Computed values

HSE06 predicts that NiSnCl6 (R-3) has a magnetization M of 0.25 μB per atom.